DFT results

formula & symmetry & theory & remark & energy relative to the composition-weighted average of HfSiO$_{4}$ and SnSiO$_{4}$ in their I41/amd forms [meV/atom] \\
\hline
HfSnSi2O8 & I-4m2 & DFT (LDA) & doubtful: it includes the strain energy of another functional's geometry & -5.511 \\